First-principles data

Within RPBE//rev-vdW-DF2, the conversion of adsorbed Al(CH3)2Cl and adsorbed RhCl(CO)2 into adsorbed Al(CH3)2Cl2 and adsorbed Rh(CO)2 on Al/Rh-terminated RhAl(110) (remark: this method puts whole depositions too far uphill) is found to have a Δ_rE for separately adsorbed species of -0.56 eV.
gaseous Ni(NH3) (name: amminenickel) was studied in B2GP-PLYP-D3(BJ)//ωB97X-D3(BJ) (remark: not checked against measurements; a ground state's spin is unsure), where its IP_ad equals 5.71 eV and its adiabatic EA with the anion optimized to a complex of weakly interacting fragments equals 0.57 eV.
anatase-structured TiO2 (epitaxial (001) film at +0.5% misfit strain, I41/amd symmetry, undistorted anatase axes with a ≤ b, single-domain state at 0 K, strain held fixed) was studied in r²SCAN+rVV10 with PBEsol's Born charges and ε∞ (remark: this method missed its lab check), where its avg. static dielectric constant κ equals 52.6, its total (electronic + ionic) out-of-plane dielectric constant equals 27.5, its static ε_r (E ∥ a) equals 65.2, its ε_b(0) equals 65.2 and its static dielectric constant along c equals 27.5.
Within r²SCAN+rVV10//rev-vdW-DF2, the elementary step C2H2_ad → 2 CH_ad on Ir(111) with a C precoverage of 3.9 × 10¹⁴ atoms/cm² (lateral cell area: 1.03 nm²) (remark: not checked against measurements; the search may have missed a lower arrangement of the layer) is found to have a Δ_rE for separately adsorbed species of -0.22 eV.
Within optB88-vdW on rev-vdW-DF2 geometries, an ordered monolayer of the alcohol C8H18O (R-OH → RO* + ½ H2, R = octyl) on bare Ru(0001) substrate (molecular coverage 4.54 nm⁻², 2 per periodic cell) (remark: not checked against measurements) is found to have a SAM formation energy per molecule vs the unfunctionalized surface and gas-phase precursor (negative if exothermic) of -1.64 eV.
InP:Mg (F-43m, N_Mg = 7.3×10²⁰ cm⁻³, 3.7% of In sites) (uncharged dopants in a regular array, lattice held at its r2SCAN+rVV10 size and shape before doping, -43m symmetry at the dopant) was studied in r2SCAN (remark: not checked against measurements), where its average distance from Mg to its nearest neighbors equals 2.513 Å, its displacement of the Mg atom from its ideal lattice site equals 0.00 Å and its average first-nearest-neighbor (1NN) distance at the host site prior to substitution equals 2.549 Å.
A W-for-Si substitution in NbSi2 (P6222) was studied in r2SCAN, where its defect relaxation volume (243-site supercell) equals 6.1 Å^3, its shortest defect–Si distance equals 2.63 Å, its Δr(W), displacement of the defect atom from the site centre equals 0.14 Å and its Bader charge on the W point-defect atom equals -0.03 e.
the ReO2(NH2) + O⁺ + 2e⁻ channel in the electron ionization of gas-phase ReO3(NH2) was studied in r²SCAN-D4//ωB97X-D3(BJ) (remark: not checked against measurements), where its thermodynamic threshold energy at 0 K equals 19.96 eV.
The reaction MoO2Cl2 → MoOCl2* + O* at a full inhibitor layer of ethanol (bound by EtOH → C2H5O* + ½ H2; 5.9 per nm²) on clean molybdenum (110) surface (1.54 nm² supercell, gas pressure 10 Pa) was studied in transition-state theory on r²SCAN+rVV10 (remark: not checked against measurements; from a constrained structure, not a true saddle; the adsorbed precursor is ionized, so this holds only at about one per cell; the inhibitors move aside, over an unknown barrier; the rate leaves out the wait in a deeper state, so may be far too fast; the top may be a constrained point on the way into the layer; with estimated vibrations), where its base-10 logarithm of the per-site net rate in s⁻¹ at 250 °C, assuming no competing reactions equals 4.2, its base-10 logarithm of the per-site net rate in s⁻¹ at 400 °C, assuming no competing reactions equals 4.1 and its base-10 logarithm of the per-site net rate in s⁻¹ at 550 °C, assuming no competing reactions equals 3.9.
Within r2SCAN, a Si dangling bond (backed by two Si and one O) with added SH near the interface of HfO2 on Si(001) (0.5 Å into the Si from interface 1, the upper (001) face of Si against HfO2) (remark: one site in one model; the site was built around H, so may be tight; a lower structure may be missing; the passivant also bonds to other atoms; not checked against measurements) is found to have a passivation reaction energy (negative if exothermic) exchanging atoms with orthorhombic S8 and H2 molecules (Fermi level at mid-gap of Si) of -1.61 eV and an energy of the passivation reaction consuming H2S and liberating 1/2 H2, for a Fermi level in the middle of the Si gap (negative values exothermic) of -1.33 eV.
Within PBE0-D3(BJ), the gas-phase reaction RuCl2(CO)3 → RuCl(CO)3 + Cl (remark: not checked against measurements) is found to have an enthalpy change for the reaction at 298 K of 291.7 kJ/mol and a reaction entropy at 298 K and 1 bar of 138 J/(mol K).
Within r2SCAN, O2 as a molecular interstitial in an amorphous oxide with cation composition In:Zn = 1:5 (remark: a learned potential made the glass; not checked against measurements, and a related check on crystals missed; the sites that gave a value needn't be typical) is found to have a (0/-2) transition level SD over void-adjacent sites of 0.27 eV and a (0/-1) transition level SD over void-adjacent sites of 0.31 eV.
monoclinic HfO2, space group P21/c, doped with lanthanum (12.5% of cation sites) and containing 3.12% compensating oxygen vacancies (in-plane cell vectors of the polar phase's (111) plane scaled by +2% biaxial strain, own orientation of lowest energy, one special quasi-random Hf28La4O62 cell) was studied in PBEsol (remark: not checked against measurements), where its shortest pseudocubic lattice parameter equals 5.036 Å, its intermediate edge length of the pseudocubic cell equals 5.173 Å and its largest of the three pseudocubic cell lengths equals 5.341 Å.
Within transition-state theory on ωB97M-V//r²SCAN+rVV10, tricarbonyl(trimethylenemethane)ruthenium adsorbed on a full inhibitor layer of aniline (bound by aniline + OH* → C6H6N* + H2O; 4.5 per nm²), less one molecule per cell, on a-Al2O3 with an OH site density of 7.2 sites/nm² (slab cell with a surface area of 1.11 nm²) (remark: not checked against measurements; one patch of a glass that a learned potential made; the slab has a lower form; with estimated vibrations) is found to have a decadic logarithm of the molecular desorption rate constant in s⁻¹ at 150 °C of 12.2.
Within rev-vdW-DF2//r²SCAN+rVV10, hydroxylated wurtzite ZnO(0001), with 5.6 bridging OH per nm², after adsorbing 0.9 HF per nm² (1.08 nm² cell) (remark: a rebuilt layer, which a real surface needn't reach; the polar slab has an unscreened field) is found to have a surface-modification-induced change in vacuum level relative to the electrostatic potential at the slab center of 0.93 eV.
Interstitial N in wurtzite GaN (P63mc) (net spin 1 μB at charge +2 and 2 μB at charge +1) was studied in r2SCAN (remark: one charge would lose its carrier to a band; such energies were too low in their lab check), where its vertical PL energy, conduction band electron captured by the defect at q = +2 equals 1.66 eV and its vertical optical ionization energy, hole to the valence band, initial charge state +2 equals 0.71 eV.